Simulation summary

| formula | case | theory | remark | reaction barrier measured from the adsorbed initial state [eV] | transition-state energy minus the sum of the isolated reactant energies [eV] |
|---|---|---|---|---|---|
| α-cristobalite SiO2(101) with 4.9 Si-CH3 per nm² | etch step (*O)3Si(CH3) + HF(g) → (*O)2SiF(CH3) + *OH (HF breaking the Si-O back bond), 1.63 nm² cell | RPBE//r2SCAN+rVV10 | r2SCAN+rVV10 missed its lab check on barriers; a higher saddle may lie on the way; the saddle covers only a later part of the step | 1.50 | 1.42 |